Calculated properties

## RuCoCu2 (P3m1)
PET-OMat-S (machine-learned potential) results
remark: without LO-TO splitting
highest Γ-point phonon frequency: 270 cm⁻¹